First-principles data

Task: estimate the rev-vdW-DF2 result for Rh(CH2CHCH2)3 on Rh(100) (remark: a bond is so stretched that an adsorbate may be little more than its pieces).
Answer: Rh–H bond length in the adsorbate 1.98 Å